DFT results

We ran mBEEF on P2-sodium cobalt oxide [P63/mmc, No. 194] and found that its average volume per atom is 9.3 Å³ per atom.
When Co1 Ru2 Sb1 [Fm-3m, No. 225] (+1% biaxial strain in the (111) plane) is calculated with rVV10, the average volume per atom is 15.3 Å³ per atom.
When Ag5 Au1 Sn6 [P-3m1, No. 164] (on the lattice of AuCu5Sn6) is calculated with r2SCAN meta-GGA, the average DOS within approximately ±0.4 eV of the Fermi level is 0.286 states/eV per atom.
When Hf1 Se6 Sn1 Ta1 [Cm, No. 8] is calculated with HSE06+D3(BJ), the calculated band-gap energy is 0.00 eV.